Simulation summary

r2SCAN+rVV10 predicts that BS (I4/m) has a magnetic moment of 0.00 μB/atom.
r2SCAN predicts that TiMnFeCo (No. 216) has a formation energy with respect to competing phases of 105 meV atom⁻¹ and an electronic DOS g(E_F) of 0.79 per eV per atom.